Calculated properties

Formula; Symmetry; Theory; Volume [Å³ per atom]
Cu4IrTa; F-43m; r²SCAN; 12.6
AgBr4H2Rb; I222; HSE06; 29.5
Ni5Ta; C2/m; r²SCAN; 11.5
CuPt2Ti2; Fmm2; PET-OMat-S (machine-learned potential); 15.0